Relaxed structures from a DFT study of interstitial Ar in HfZrO4 (P21)

They can include metastable forms and reference structures, such as a clean host or a free molecule. Learned potentials proposed many of the starting structures, and made any amorphous part.

A periodic cell (ArHf16O64Zr16, charge -1, atomic moments summing to 0.8 μB), relaxed in r2SCAN with forces of up to 0.36 eV/Å left:
97
Lattice="-0.0046 0 10.5321 10.0993 0 5.2652 -0.0023 10.1551 5.266" pbc="T T T"
O 2.23 0.724 1.883
Zr 1.195 2.554 2.425
Zr 3.947 0.033 2.775
O 2.904 3.256 3.316
O 0.123 1.274 3.677
O 5.265 1.359 3.848
O 0.256 6.287 3.907
O 0.251 3.8 4.037
O 2.888 0.786 4.532
O 7.836 0.821 4.602
O 2.857 5.81 4.579
Hf 3.86 2.583 5.111
Hf 6.199 0.031 5.438
Hf 1.175 5.077 5.464
O 7.237 3.252 5.974
O 2.262 3.364 6.002
O 2.175 8.324 5.961
O 0.257 1.488 6.088
O 9.926 1.279 6.388
O 4.849 1.299 6.458
O 4.867 6.357 6.469
O 4.888 3.825 6.662
O 2.22 0.644 7.204
O 7.18 0.692 7.223
O 7.162 5.671 7.209
O 2.189 5.819 7.199
Zr 1.205 2.468 7.704
Zr 6.23 2.568 7.736
Zr 1.216 7.653 7.732
Zr 6.253 7.666 7.662
Zr 3.891 5.091 8.048
Zr 3.906 0.007 8.065
Zr 8.921 5.145 8.07
O 8.133 7.724 8.529
O 2.923 3.212 8.588
O 7.971 3.22 8.569
O 2.889 8.385 8.633
O 0.186 1.174 9.085
O 5.244 1.28 9.127
O 5.261 6.379 9.126
O 0.224 6.353 9.154
O 0.171 3.777 9.295
O 5.246 3.827 9.323
O 0.215 8.897 9.304
O 5.224 8.916 9.343
O 2.896 0.722 9.85
O 2.868 5.808 9.827
O 7.995 5.627 9.931
O 7.917 0.697 9.96
Hf 3.898 2.523 10.333
Hf 8.967 2.591 10.261
Hf 8.933 7.525 10.417
Hf 3.896 7.617 10.351
Hf 1.257 10.115 10.634
Hf 1.168 5.066 10.675
Hf 6.222 5.108 10.686
O 2.19 3.26 11.175
O 7.17 3.348 11.215
O 2.221 8.314 11.241
O 7.233 8.356 11.182
O 5.054 1.322 11.759
O 4.842 6.388 11.751
O 9.94 6.353 11.793
O 9.888 3.822 11.94
O 4.769 3.893 11.912
O 4.875 8.909 11.925
O 9.933 8.908 11.938
O 2.118 5.764 12.435
O 7.208 5.839 12.446
Ar 8.248 1.605 12.53
Zr 1.178 7.626 12.992
Zr 6.237 7.645 12.991
Zr 6.048 2.802 13.063
Zr 8.918 5.119 13.346
Zr 8.908 10.15 13.28
Zr 3.808 5.172 13.351
O 7.983 8.31 13.825
O 2.934 8.285 13.854
O 7.749 3.499 14.006
O 5.247 6.377 14.392
O 5.159 3.902 14.616
O 0.322 8.739 14.641
O 5.263 8.898 14.572
O 7.973 5.822 15.119
Hf 8.909 2.551 15.621
Hf 3.862 7.618 15.623
Hf 8.958 7.621 15.614
Hf 1.187 10.153 15.947
Hf 6.281 5.109 15.97
Hf 6.242 10.01 15.995
O 7.127 8.054 16.285
O 9.904 6.367 17.007
O 4.701 8.877 17.102
O 9.904 3.83 17.181
O 9.914 8.937 17.192
O 6.903 9.72 18
Zr 8.807 9.696 18.93

A periodic cell (ArHf16O64Zr16, charge +1, atomic moments summing to 0.9 μB), relaxed in r2SCAN with forces of up to 0.19 eV/Å left:
97
Lattice="-0.0046 0 10.5321 10.0993 0 5.2652 -0.0023 10.1551 5.266" pbc="T T T"
O 2.1 0.786 1.883
Zr 1.201 2.615 2.49
Zr 3.766 0.008 2.71
O 2.828 3.364 3.389
O 4.837 1.482 3.499
O 0.186 1.328 3.861
O 0.149 6.381 3.861
O 0.167 3.856 4.061
O 2.785 0.75 4.546
Ar 6.966 1.622 4.647
O 2.793 5.89 4.568
Hf 3.862 2.494 5.061
Hf 1.167 0.033 5.421
Hf 1.157 5.097 5.424
O 2.191 3.292 5.963
O 2.198 8.459 6.003
O 7.463 3.568 6.092
O 4.853 1.167 6.385
O 9.84 1.372 6.437
O 4.824 6.367 6.494
O 4.92 3.778 6.653
O 2.118 0.728 7.198
O 7.247 0.672 7.153
O 2.145 5.81 7.192
O 7.181 5.911 7.196
Zr 6.237 2.538 7.738
Zr 1.183 2.567 7.702
Zr 1.177 7.652 7.73
Zr 6.139 7.655 7.712
Zr 3.864 5.083 8.037
Zr 3.83 0.014 8.06
Zr 8.963 0.062 8.086
Zr 8.851 5.128 8.063
O 8.023 8.165 8.484
O 7.939 3.247 8.6
O 2.905 3.258 8.562
O 2.887 8.302 8.63
O 5.211 1.273 9.038
O 5.228 6.383 9.137
O 0.177 6.413 9.152
O 5.256 3.829 9.31
O 0.315 3.927 9.308
O 0.203 8.938 9.315
O 5.24 8.957 9.375
O 2.772 0.794 9.789
O 7.899 0.786 9.828
O 2.885 5.828 9.817
O 7.911 5.793 9.85
O 8.123 9.643 9.913
Hf 3.855 2.567 10.326
Hf 8.959 7.664 10.336
Hf 8.927 2.588 10.355
Hf 3.848 7.595 10.38
Hf 6.24 0.014 10.677
Hf 1.102 0.057 10.675
Hf 6.204 5.123 10.692
Hf 1.225 5.19 10.725
Hf 6.252 9.708 10.976
O 2.197 3.318 11.216
O 7.221 3.281 11.188
O 2.217 8.389 11.248
O 7.156 7.937 11.355
O 4.894 1.287 11.57
O 9.901 1.3 11.711
O 9.897 6.398 11.731
O 4.822 6.321 11.765
O 4.805 3.819 11.902
O 9.913 3.841 11.926
O 9.902 8.939 11.919
O 4.88 8.759 12.084
O 7.21 0.738 12.548
O 7.122 5.61 12.532
O 2.172 5.836 12.455
Zr 6.194 2.641 12.896
Zr 1.197 7.644 13.015
Zr 6.28 7.457 13.195
Zr 8.93 5.129 13.311
Zr 3.849 5.1 13.352
O 8.027 3.368 13.889
O 2.912 8.338 13.889
O 7.941 8.406 13.887
O 10.071 1.345 14.412
O 5.153 6.327 14.476
O 0.332 8.907 14.512
O 5.281 3.829 14.606
O 5.236 8.893 14.656
O 7.817 5.978 15.04
Hf 3.821 7.658 15.647
Hf 8.927 7.667 15.626
Hf 9.136 2.839 15.693
Hf 6.223 5.116 15.992
O 7.262 8.424 16.534
O 9.887 6.399 16.998
O 10.015 3.927 17.219
O 4.841 8.912 17.2
O 9.932 8.908 17.166
Zr 8.957 10.114 18.497

A periodic cell (ArHf16O64Zr16, charge +4), relaxed in HSE06 with forces of up to 0.15 eV/Å left:
97
Lattice="-0.0046 0 10.5321 10.0993 0 5.2652 -0.0023 10.1551 5.266" pbc="T T T"
O 2.065 0.416 2.006
Zr 1.072 2.416 2.757
O 5.222 1.268 3.805
O 0.153 6.304 3.882
O 0.132 1.207 3.996
O 0.211 3.769 4.15
O 2.811 0.79 4.521
O 2.859 5.842 4.52
O 7.941 0.767 4.56
Hf 3.9 2.548 5.029
Hf 1.199 5.112 5.469
O 2.25 3.311 5.955
O 7.364 3.328 5.97
O 2.062 8.114 5.999
O 4.934 1.311 6.375
O 4.86 6.341 6.454
O 9.852 1.261 6.6
O 4.941 3.8 6.613
O 7.181 0.662 7.184
O 2.253 0.778 7.187
O 7.19 5.754 7.224
O 2.183 5.72 7.289
Zr 6.376 2.556 7.626
Zr 1.253 2.562 7.699
Zr 1.169 7.607 7.788
Zr 6.232 7.592 7.765
Zr 4.017 0.108 7.879
Zr 3.948 5.041 7.928
Zr 8.896 5.025 8.088
Zr 3.848 10.124 8.072
O 3.093 3.13 8.588
O 8.085 3.136 8.558
O 7.879 8.356 8.636
O 2.871 8.228 8.691
O 5.227 1.325 9.09
O 5.157 6.365 9.145
O 0.24 1.225 9.163
O 5.546 3.926 9.185
O 0.196 6.362 9.205
O 0.173 8.884 9.341
O 5.209 8.909 9.319
O 0.273 3.819 9.383
O 7.929 5.772 9.804
O 7.871 0.713 9.86
O 2.861 5.669 9.886
Hf 4.39 2.771 10.263
Hf 8.872 7.548 10.384
Hf 3.915 7.682 10.407
Hf 8.915 2.515 10.461
Hf 6.274 10.132 10.635
Ar 2.047 2.231 10.789
O 3.071 4.566 10.772
Hf 1.001 5.229 10.771
Hf 6.292 5.184 10.773
Hf 1.19 10.12 10.75
O 7.235 3.28 11.222
O 7.176 8.29 11.219
O 2.202 8.371 11.335
O 4.81 1.282 11.662
O 9.96 1.272 11.812
O 9.909 6.324 11.799
O 4.846 6.385 11.771
O 4.859 8.91 11.913
O 0.092 3.8 11.997
O 5.024 3.836 11.966
O 9.953 3.797 11.986
O 9.804 8.837 11.96
O 7.216 0.723 12.457
O 7.264 5.83 12.477
O 2.109 5.983 12.498
Zr 6.286 2.535 13.041
Zr 1.017 7.622 13.021
Zr 6.221 7.635 13.035
Zr 8.906 0.022 13.342
Zr 3.82 5.122 13.264
Zr 8.95 5.077 13.346
Zr 8.851 10.152 13.402
O 2.855 3.242 13.661
O 7.981 3.254 13.884
O 7.904 8.343 13.898
O 2.765 8.64 14.012
O 5.196 6.376 14.382
O 5.233 8.91 14.533
O 5.222 3.828 14.558
O 0.106 8.827 14.602
O 2.791 9.802 14.869
O 7.93 5.824 15.089
Hf 8.982 2.509 15.61
Hf 8.857 7.657 15.629
Hf 3.888 7.625 15.68
Hf 6.236 5.096 15.923
Hf 6.203 10.114 15.988
Hf 0.979 9.942 16.105
O 7.173 8.324 16.521
O 9.782 6.388 17.09
O 4.811 8.863 17.214
O 9.866 8.898 17.21

A periodic cell (ArHf16O64Zr16, charge +3, net moment 1 μB), relaxed in HSE06:
97
Lattice="-0.0046 0 10.5321 10.0993 0 5.2652 -0.0023 10.1551 5.266" pbc="T T T"
O 2.155 0.683 1.952
Zr 1.062 2.431 2.718
O 2.89 3.158 3.282
O 5.216 1.207 3.813
O 0.21 6.351 3.806
O 0.138 1.209 3.935
O 0.195 3.788 4.093
O 2.828 0.707 4.554
O 7.899 0.751 4.552
O 2.913 5.708 4.556
Hf 3.88 2.469 5.087
Hf 1.188 5.072 5.447
O 7.288 3.28 5.939
O 2.209 3.246 5.97
O 2.188 8.327 5.973
O 4.882 1.226 6.435
O 9.937 1.291 6.527
O 4.861 6.305 6.489
O 4.886 3.773 6.616
O 7.247 0.683 7.127
O 2.153 0.677 7.191
O 2.164 5.775 7.198
O 7.239 5.752 7.2
Zr 6.328 2.522 7.607
Zr 1.21 2.518 7.684
Zr 1.172 7.642 7.69
Zr 6.209 7.569 7.772
Zr 3.862 5.02 8.013
Zr 8.932 5.05 8.052
Zr 3.854 10.096 8.051
O 2.982 3.184 8.612
O 8.033 3.171 8.552
O 2.846 8.309 8.63
O 7.906 8.342 8.607
O 5.383 1.162 9.024
O 0.081 6.397 9.02
O 5.156 6.286 9.132
O 0.237 1.292 9.167
O 5.416 3.775 9.181
O 0.189 3.822 9.264
O 5.21 8.827 9.325
O 0.167 8.869 9.304
O 2.957 0.711 9.819
O 7.926 0.663 9.843
O 7.91 5.785 9.799
O 2.745 5.769 9.864
Hf 4.301 2.366 10.146
Hf 8.882 2.502 10.401
Hf 3.829 7.58 10.36
Hf 8.891 7.597 10.355
Hf 0.904 5.266 10.462
Hf 6.224 5.071 10.666
Hf 1.157 10.118 10.707
Hf 6.213 10.098 10.668
Ar 2.098 2.966 10.999
O 7.213 3.246 11.214
O 7.216 8.302 11.241
O 2.127 8.318 11.266
O 4.934 1.176 11.682
O 4.847 6.28 11.743
O 9.902 6.337 11.703
O 9.925 1.293 11.778
O 4.849 3.709 11.842
O 9.927 3.798 11.923
O 4.826 8.827 11.923
O 9.906 8.886 11.921
O 2.191 5.126 12.276
O 7.233 0.668 12.433
O 7.179 5.756 12.438
O 2.501 6.285 12.763
Zr 6.265 2.439 12.976
Zr 6.187 7.593 12.975
Zr 1.015 7.836 13.067
Zr 8.857 5.037 13.242
Zr 3.833 10.082 13.306
Zr 8.877 10.112 13.315
Zr 8.898 0.059 13.366
Zr 4.075 4.921 13.393
O 7.959 3.185 13.82
O 7.866 8.332 13.875
O 2.783 8.392 13.934
O 5.292 6.3 14.417
O 5.298 3.741 14.554
O 5.191 8.817 14.569
O 0.126 8.936 14.611
O 7.974 5.745 15.103
Hf 8.937 2.512 15.616
Hf 3.862 7.557 15.631
Hf 8.86 7.644 15.593
Hf 6.251 5.08 15.984
Hf 6.268 10.006 15.955
Hf 1.217 10.14 15.984
O 7.184 8.238 16.51
O 9.966 6.442 17.012
O 9.999 3.836 17.171
O 4.854 8.82 17.225
O 9.813 8.956 17.184

A periodic cell (ArHf16O64Zr16, charge +2), relaxed in HSE06 with forces of up to 0.11 eV/Å left:
97
Lattice="-0.0046 0 10.5321 10.0993 0 5.2652 -0.0023 10.1551 5.266" pbc="T T T"
O 2.212 0.716 1.923
Zr 1.158 2.524 2.447
O 2.859 3.212 3.319
O 0.17 1.26 3.819
O 0.135 6.316 3.83
O 5.294 1.242 3.898
O 0.142 3.796 3.967
O 2.811 5.804 4.54
O 8.023 0.613 4.59
O 2.89 0.709 4.552
Hf 3.879 2.473 5.078
Hf 1.144 5.064 5.372
Ar 7.125 2.895 5.765
O 2.227 3.272 5.922
O 2.148 8.268 6.016
O 9.976 1.221 6.428
O 4.864 1.269 6.536
O 4.696 6.397 6.522
O 4.945 3.82 6.729
O 2.215 0.7 7.139
O 7.127 5.719 7.114
O 7.185 0.694 7.226
O 2.088 5.698 7.216
Zr 1.272 2.519 7.603
Zr 1.156 7.553 7.773
Zr 6.207 7.588 7.764
Zr 8.9 0.006 8.029
Zr 6.062 2.434 8.015
Zr 8.847 5.079 8.03
Zr 3.795 5.038 8.098
Zr 3.882 10.126 8.078
O 7.845 3.243 8.516
O 2.957 3.133 8.577
O 2.862 8.308 8.609
O 7.908 8.29 8.61
O 0.343 1.176 9.046
O 0.366 3.795 9.146
O 5.191 6.288 9.123
O 5.165 1.18 9.222
O 5.237 8.843 9.343
O 0.224 8.893 9.313
O 5.177 3.752 9.428
O 7.86 0.775 9.811
O 2.779 5.805 9.805
O 7.862 5.786 9.787
O 2.876 0.629 9.864
Hf 8.915 2.503 10.318
Hf 3.792 2.467 10.446
Hf 3.859 7.584 10.37
Hf 8.909 7.589 10.357
Hf 1.092 5.101 10.686
Hf 6.192 5.063 10.727
Hf 1.201 10.137 10.684
Hf 6.253 10.083 10.739
O 2.108 3.264 11.206
O 7.258 3.285 11.249
O 2.179 8.317 11.25
O 7.232 8.293 11.277
O 9.933 1.253 11.692
O 4.831 6.316 11.748
O 9.89 6.304 11.706
O 4.879 1.255 11.79
O 9.933 3.757 11.831
O 4.846 3.772 11.976
O 9.907 8.832 11.97
O 4.881 8.852 11.969
O 2.095 5.757 12.432
O 7.214 0.701 12.462
O 7.212 5.759 12.489
Zr 6.247 2.501 12.977
Zr 1.142 7.593 13.009
Zr 6.268 7.591 13.063
Zr 8.943 4.956 13.177
Zr 3.79 5.04 13.288
Zr 3.841 10.092 13.325
O 8.098 2.982 13.801
O 2.82 8.331 13.879
O 7.91 8.462 13.906
O 5.075 6.337 14.363
O 10.09 6.321 14.39
O 5.209 3.796 14.615
O 0.168 8.838 14.594
O 5.228 8.838 14.608
O 7.848 5.016 15.021
O 7.485 6.386 15.114
Hf 9.338 2.402 15.396
Hf 3.8 7.639 15.608
Hf 8.975 7.761 15.664
Hf 5.918 5.234 15.946
Hf 1.208 10.035 15.998
Hf 6.225 10.1 16.009
O 7.277 8.414 16.592
O 9.827 6.361 16.99
O 9.815 3.773 17.073
O 4.864 8.87 17.225
O 9.941 8.895 17.218
Zr 8.877 10.115 18.586

A periodic cell (ArHf16O64Zr16, charge +1, net moment 1 μB), relaxed in HSE06 with forces of up to 0.17 eV/Å left:
97
Lattice="-0.0046 0 10.5321 10.0993 0 5.2652 -0.0023 10.1551 5.266" pbc="T T T"
O 2.092 0.576 2.042
Zr 1.128 2.498 2.565
Zr 3.959 0.028 2.825
O 2.863 3.289 3.246
O 5.249 1.296 3.849
O 0.161 1.293 3.886
O 0.179 6.378 3.859
O 0.183 3.837 4.078
O 2.841 0.804 4.521
O 2.886 5.817 4.599
Hf 3.851 2.551 5.123
Hf 1.172 0.047 5.438
Hf 6.276 0.039 5.416
Hf 1.173 5.124 5.442
O 2.186 3.321 5.977
O 7.312 3.329 6.014
O 2.174 8.333 5.956
O 4.865 1.274 6.414
O 4.848 6.369 6.495
O 9.767 1.289 6.562
O 4.888 3.816 6.769
O 7.196 0.735 7.176
O 2.171 0.798 7.179
O 2.175 5.799 7.195
O 7.205 5.811 7.235
Zr 1.137 2.594 7.711
Zr 6.265 2.551 7.731
Zr 1.243 7.663 7.731
Zr 6.231 7.617 7.761
Zr 8.895 0.023 8.049
Zr 3.857 5.075 8.058
Zr 8.908 5.102 8.098
O 2.836 3.225 8.647
O 7.959 3.279 8.6
O 7.932 8.361 8.606
O 2.895 8.459 8.602
O 5.214 1.147 8.969
O 0.188 1.323 9.131
O 5.173 6.316 9.133
O 0.077 6.464 9.099
O 0.195 8.938 9.324
O 5.262 8.902 9.297
O 5.236 3.707 9.399
O 0.241 3.907 9.353
O 2.945 0.327 9.707
O 2.64 6.095 9.696
O 7.887 0.766 9.808
O 7.913 5.825 9.829
Hf 3.847 2.097 10.084
Hf 3.862 7.65 10.338
Hf 8.923 2.568 10.379
Hf 8.932 7.632 10.375
Hf 0.956 5.373 10.632
Hf 1.131 0.046 10.727
Hf 6.236 5.029 10.737
O 1.97 2.03 11.159
Ar 3.137 4.162 11.157
O 7.292 8.423 11.24
O 7.3 3.281 11.257
O 2.265 8.51 11.298
O 4.855 1.335 11.693
O 4.817 6.366 11.732
O 9.936 6.391 11.745
O 9.9 1.319 11.757
O 0.019 3.885 11.925
O 9.914 3.865 11.95
O 4.936 8.867 11.867
O 9.947 8.92 11.948
O 5.252 4.017 12.303
O 7.22 0.702 12.434
O 2.079 5.911 12.437
O 7.28 5.911 12.412
Zr 6.241 7.634 12.978
Zr 1.163 7.658 13.017
Zr 6.324 2.549 13.08
Zr 3.812 9.993 13.143
Zr 8.915 0.03 13.332
Zr 8.892 5.147 13.309
Zr 3.9 5.173 13.434
O 2.949 8.165 13.798
O 7.973 3.334 13.912
O 7.902 8.387 13.874
O 5.281 6.36 14.416
O 0.185 8.932 14.588
O 5.262 8.859 14.556
O 5.185 3.827 14.754
O 7.904 0.836 15.05
O 7.905 5.853 15.106
Hf 3.881 7.663 15.638
Hf 8.861 7.728 15.603
Hf 8.981 2.591 15.653
Hf 6.248 10.131 15.95
Hf 6.239 5.105 16.002
O 7.197 8.361 16.521
O 9.785 6.462 17.026
O 4.867 8.922 17.205
O 9.918 8.95 17.189

A periodic cell (ArHf16O64Zr16), relaxed in HSE06 with forces of up to 0.18 eV/Å left:
97
Lattice="-0.0046 0 10.5321 10.0993 0 5.2652 -0.0023 10.1551 5.266" pbc="T T T"
O 2.029 0.385 2.139
Zr 1.201 2.424 2.464
Zr 3.882 0.005 2.81
O 2.897 3.252 3.216
O 5.232 1.294 3.83
O 0.174 1.306 3.863
O 0.202 6.394 3.855
O 0.209 3.848 4.05
O 2.864 0.787 4.559
O 2.914 5.801 4.594
Hf 3.866 2.552 5.111
Hf 6.273 0.046 5.397
Hf 1.177 0.055 5.425
Hf 1.189 5.128 5.429
O 2.178 8.296 5.927
O 2.191 3.312 5.953
O 7.325 3.329 6.01
O 4.875 1.283 6.41
O 9.753 1.291 6.545
O 4.87 6.379 6.49
O 4.906 3.825 6.769
O 7.192 0.728 7.173
O 2.174 0.789 7.192
O 2.184 5.801 7.191
O 7.233 5.829 7.23
Zr 1.146 2.604 7.704
Zr 6.26 2.551 7.743
Zr 1.252 7.705 7.704
Zr 6.236 7.636 7.75
Zr 8.903 0.033 8.039
Zr 3.868 5.09 8.061
Zr 8.942 5.101 8.088
O 2.856 3.249 8.598
O 7.961 3.294 8.589
O 2.959 8.351 8.591
O 7.948 8.37 8.599
O 5.195 1.161 8.97
O 0.165 1.344 9.099
O 5.211 6.319 9.133
O 0.113 6.478 9.097
O 0.248 3.932 9.322
O 0.199 8.948 9.318
O 5.276 8.904 9.289
O 5.241 3.713 9.406
O 2.963 0.29 9.711
O 2.684 6.052 9.714
O 7.888 0.778 9.791
O 7.948 5.819 9.829
Hf 3.764 2.095 10.093
Hf 8.954 2.584 10.345
Hf 3.887 7.64 10.337
Hf 8.959 7.654 10.366
Hf 0.985 5.371 10.631
Hf 6.236 0.006 10.675
Hf 6.269 5.017 10.73
Hf 1.187 0.09 10.762
O 1.913 2.109 11.02
O 7.322 3.267 11.241
Ar 3.192 4.172 11.178
O 7.295 8.425 11.22
O 2.261 8.497 11.273
O 9.911 1.328 11.735
O 4.838 1.35 11.68
O 4.846 6.365 11.733
O 9.956 6.403 11.739
O 0.024 3.888 11.905
O 9.927 3.875 11.934
O 4.939 8.872 11.858
O 9.93 8.924 11.922
O 5.304 4.033 12.323
O 7.226 0.705 12.421
O 2.099 5.911 12.444
O 7.307 5.924 12.406
Zr 6.261 7.64 12.962
Zr 1.185 7.673 13.014
Zr 6.335 2.538 13.082
Zr 3.84 10.005 13.143
Zr 8.931 0.039 13.327
Zr 8.918 5.166 13.3
Zr 3.933 5.169 13.436
O 2.983 8.156 13.775
O 7.981 3.353 13.902
O 7.925 8.382 13.865
O 5.309 6.366 14.415
O 5.285 8.866 14.54
O 0.207 8.959 14.581
O 5.198 3.833 14.763
O 7.886 0.86 15.027
O 7.934 5.854 15.106
Hf 9.003 2.61 15.638
Hf 3.901 7.665 15.626
Hf 8.875 7.729 15.603
Hf 6.263 5.104 16.009
O 7.206 8.377 16.508
O 9.816 6.47 17.023
O 4.867 8.932 17.185
O 9.926 8.958 17.182

A periodic cell (ArHf16O64Zr16, charge -1, net moment 1 μB), relaxed in HSE06:
97
Lattice="-0.0046 0 10.5321 10.0993 0 5.2652 -0.0023 10.1551 5.266" pbc="T T T"
O 2.238 0.827 1.943
Zr 1.189 2.591 2.47
Zr 3.896 0.073 2.824
O 2.881 3.272 3.341
O 0.153 1.33 3.777
O 5.227 1.346 3.859
O 0.176 6.414 3.883
O 0.186 3.879 4.054
O 7.836 0.749 4.574
O 2.87 0.779 4.594
O 2.905 5.715 4.59
Hf 3.871 2.606 5.102
Hf 1.185 0.034 5.418
Hf 6.188 0.052 5.451
Hf 1.157 5.175 5.455
Hf 1.284 9.705 5.802
O 2.144 3.272 5.937
O 1.977 7.766 5.917
O 7.206 3.294 5.974
O 9.914 1.21 6.425
O 4.847 1.331 6.479
O 4.832 6.428 6.481
O 4.854 3.87 6.681
O 7.178 0.755 7.216
O 7.199 5.842 7.198
O 2.149 0.717 7.326
O 2.076 5.621 7.295
Zr 1.132 2.658 7.64
Zr 6.205 2.573 7.713
Zr 6.212 7.669 7.737
Zr 1.184 7.559 7.828
Zr 8.899 0.043 8.06
Zr 8.915 5.119 8.053
Zr 3.857 5.152 8.062
O 7.925 3.297 8.566
O 2.953 3.371 8.62
O 7.909 8.348 8.634
O 2.914 8.394 8.59
O 5.231 6.434 9.148
O 5.016 1.358 9.16
O 0.117 6.394 9.215
O 0.209 3.864 9.337
O 5.335 3.938 9.317
O 5.238 8.961 9.33
O 0.153 8.963 9.361
O 7.826 0.815 9.794
O 7.935 5.846 9.815
O 2.826 5.933 9.822
Ar 1.866 1.617 9.905
Hf 8.901 2.594 10.327
Hf 4.059 2.843 10.443
Hf 3.868 7.686 10.365
Hf 8.914 7.661 10.375
Hf 6.148 0.075 10.696
Hf 1.159 5.149 10.725
Hf 6.275 5.209 10.732
O 7.228 3.336 11.229
O 2.16 8.401 11.219
O 7.188 8.366 11.234
O 2.364 3.551 11.348
O 9.954 1.317 11.578
O 4.825 1.405 11.735
O 4.841 6.421 11.748
O 9.83 6.328 11.795
O 9.853 3.845 11.927
O 4.844 8.947 11.941
O 4.944 3.945 11.97
O 9.771 8.78 11.992
O 7.18 0.821 12.436
O 2.076 5.839 12.488
O 7.215 5.849 12.478
Zr 6.243 2.634 13.03
Zr 1.145 7.662 13.005
Zr 6.235 7.666 13.012
Zr 8.836 0.017 13.264
Zr 3.795 5.17 13.344
Zr 8.905 5.137 13.376
Zr 3.838 10.048 13.363
O 3.013 8.023 13.656
O 7.85 3.403 13.93
O 7.935 8.367 13.889
O 9.845 1.534 14.017
O 5.215 6.398 14.403
O 5.386 8.919 14.515
O 5.207 3.873 14.59
O 0.195 8.992 14.625
O 7.857 5.901 15.114
O 3.14 9.707 15.366
Hf 8.887 2.507 15.612
Hf 3.839 7.694 15.565
Hf 8.884 7.691 15.65
Hf 6.186 5.133 15.964
O 7.244 8.475 16.553
O 9.859 6.399 17.049
O 9.934 3.817 17.192
O 9.905 8.937 17.214
O 4.881 8.964 17.235

A periodic cell (ArHf16O64Zr16, charge -2), relaxed in HSE06 with forces of up to 0.15 eV/Å left:
97
Lattice="-0.0046 0 10.5321 10.0993 0 5.2652 -0.0023 10.1551 5.266" pbc="T T T"
O 2.318 1.071 1.805
Zr 1.19 2.639 2.444
O 2.87 3.314 3.351
O 0.16 1.348 3.766
O 5.191 1.332 3.848
O 0.173 6.432 3.886
O 0.175 3.914 4.064
O 2.829 0.711 4.539
O 7.826 0.766 4.574
O 2.928 5.709 4.601
Hf 3.872 2.578 5.061
Hf 1.159 0.037 5.426
Hf 6.159 0.058 5.415
Hf 1.165 5.218 5.463
O 1.904 7.687 5.829
O 2.14 3.252 5.916
Hf 1.328 9.768 5.865
O 7.198 3.298 5.975
O 9.909 1.239 6.427
O 4.824 1.318 6.464
O 4.825 6.422 6.502
O 4.852 3.865 6.684
O 7.166 0.759 7.207
O 7.192 5.843 7.207
O 2.146 0.699 7.309
O 2.076 5.603 7.309
Zr 1.145 2.679 7.622
Zr 6.192 2.568 7.716
Zr 1.209 7.599 7.787
Zr 6.2 7.674 7.759
Zr 3.658 10.028 8.033
Zr 8.898 0.069 8.055
Zr 8.909 5.138 8.064
Zr 3.86 5.152 8.088
O 7.916 3.306 8.563
O 2.957 3.36 8.597
O 3.022 8.109 8.588
O 7.907 8.352 8.645
O 4.997 1.35 9.132
O 0.144 6.421 9.22
O 5.278 6.404 9.181
O 0.208 3.883 9.335
O 5.33 3.91 9.338
O 5.218 8.935 9.34
O 0.146 8.975 9.366
O 7.825 0.83 9.787
O 7.95 5.849 9.834
Ar 1.862 1.622 9.85
O 2.891 5.838 9.89
Hf 8.905 2.616 10.325
Hf 3.894 7.634 10.413
Hf 8.935 7.688 10.384
Hf 4.04 2.831 10.47
Hf 6.156 0.07 10.7
Hf 1.156 5.176 10.728
Hf 6.297 5.184 10.747
O 7.244 3.339 11.237
O 2.156 8.381 11.198
O 7.199 8.376 11.239
O 2.336 3.578 11.328
O 9.944 1.333 11.575
O 4.888 1.408 11.682
O 4.867 6.4 11.783
O 9.818 6.352 11.815
O 9.863 3.87 11.926
O 4.854 8.942 11.947
O 4.939 3.926 11.989
O 9.792 8.826 11.992
O 7.2 0.802 12.439
O 2.073 5.848 12.51
O 7.224 5.856 12.492
Zr 6.214 2.579 13.049
Zr 1.146 7.68 13.019
Zr 6.25 7.673 13.02
Zr 8.849 0.021 13.282
Zr 8.916 5.147 13.387
Zr 3.803 5.169 13.358
Zr 3.844 10.045 13.362
O 3.022 8.031 13.654
O 7.838 3.41 13.926
O 7.942 8.379 13.892
O 9.835 1.562 14.007
O 5.224 6.404 14.423
O 5.383 8.921 14.517
O 5.205 3.87 14.601
O 0.2 9.007 14.625
O 7.87 5.904 15.128
O 3.135 9.701 15.391
Hf 8.877 2.528 15.601
Hf 3.822 7.689 15.581
Hf 8.89 7.696 15.653
Hf 6.181 5.133 15.976
O 7.247 8.464 16.562
O 9.856 6.425 17.067
O 9.914 3.852 17.181
O 4.879 8.941 17.222
O 9.907 8.951 17.218
